compound; theory; remark; reaction enthalpy at 298 K [kJ/mol]
gas-phase reaction of RhH(PF3)3 with NH3 giving the oxidative-addition product RhH2(NH2)(PF3)3; r2SCAN-D4//ωB97X-D3(BJ); "the same calculation in ωB97M-V missed its lab check on transition metals' reaction enthalpies; a species has a lower, rearranged form; a species is a high-lying triplet, not what would really form"; 229.8